Simulation summary

| compound | system | theory | remark | result |
|---|---|---|---|---|
| (101) surface of α-cristobalite SiO<sub>2</sub> with 4.9 Q³ silanols per nm² | reaction O-Si(SiCl3)Cl2* + H2O2 → O-Si(SiCl3)Cl(OOH)* + HCl (co-reactant's ligand exchange; following O-H* + Si2Cl6 → O-Si(SiCl3)Cl2* + HCl; the grafted Si is bonded to one O of the surface; SiCl3 = trichlorosilyl), A<sub>cell</sub> = 1.63 nm² | transition-state theory on r2SCAN+rVV10 | this method missed its lab check on barriers | log10 of the barrier-crossing rate in s⁻¹ per vacant site from the gas phase at 100 °C and 1 Torr -1.4; log10 of the barrier-crossing rate in s⁻¹ per vacant site from the gas phase at 200 °C and 1 Torr -1.0; log10 of the barrier-crossing rate in s⁻¹ per vacant site from the gas phase at 300 °C and 1 Torr -0.7; log10 of the barrier-crossing rate in s⁻¹ per vacant site from the gas phase at 400 °C and 1 Torr -0.5; log10(k<sub>f</sub>/s⁻¹) at 100 °C starting from the adsorbed pre-reaction complex 1.2; log10(k<sub>f</sub>/s⁻¹) at 200 °C starting from the adsorbed pre-reaction complex 3.4 |
| Si(110) surface with each topmost Si atom bonded to one H atom | etch step (*Si)SiF3 + HCl(g) → *SiH + SiClF3(g) (HCl breaking the last Si-Si back bond; once the site has reacted with 2 HF), A<sub>cell</sub> = 1.25 nm² | transition-state theory on r2SCAN+rVV10 | this method missed its lab check on barriers; a lower path may exist | log₁₀ of the barrier-crossing rate (s⁻¹ per free site) from the gas phase at 25 °C and 1 Torr -38.8; log₁₀ of the barrier-crossing rate (s⁻¹ per free site) from the gas phase at 250 °C and 1 Torr -21.1; log₁₀ of the barrier-crossing rate (s⁻¹ per free site) from the gas phase at 600 °C and 1 Torr -11.4; log₁₀[k(25 °C)/s⁻¹] for reaction from the adsorbed complex -32.5; log₁₀[k(250 °C)/s⁻¹] for reaction from the adsorbed complex -13.8 |